Simulation summary

amorphous InGaZnO4 (cooled at 270 K/ps), In atom (bonded to 5 O at 2.03 to 2.20 Å) (the lower in coupling of 2 such), defect-free, quenched sample 3
functional: r²SCAN
remark: such values missed their lab check, which had only other elements; a learned potential made the glass
C_Q(¹¹⁵In): -215 MHz
quadrupolar asymmetry: 0.80